Simulation summary

ZrMnC [P-62m] | r²SCAN | net magnetization 0.86 μB per atom
Ni5Pd2Pt5 [C2/m] | r²SCAN | net magnetization 0.59 μB per atom
Ce8CN3Cl4 [R-3m] | r²SCAN | net magnetization 0.00 μB per atom
MgCr2B6 [Immm] | r²SCAN | net magnetization 0.00 μB per atom